{"compound": "ZrTaN2", "space_group": "P-6", "method": "PBEsol", "mean atomic volume [A^3/atom]": 11.9}
{"compound": "cubic Hf₃NbC₄", "space_group": "Pm3̄m", "system": "at 4 GPa", "method": "LDA", "mean atomic volume [A^3/atom]": 11.5}
{"compound": "Pb2SSe", "space_group": "Amm2", "method": "rev-vdW-DF2", "cell parameter a [angstrom]": 4.388, "b [angstrom]": 4.215, "length of lattice vector c [angstrom]": 11.84, "theoretical density [g/cc]": 7.970, "average nearest-neighbor distance [angstrom]": 2.779, "minimum nearest-neighbour distance for Pb [angstrom]": 2.710}
{"compound": "tetragonal Na₃V₆N₁₁", "space_group": "P4bm", "system": "at 4 GPa", "method": "LDA", "CBM effective mass [m_e]": 1.38}